Simulation summary

Crystal; Symmetry; Method; Mixing energy relative to Li3VO4 and Li3SbO4 in the P2/c structure [meV atom⁻¹]
Li6VSbO8; P2; HSE06 hybrid DFT; 6.187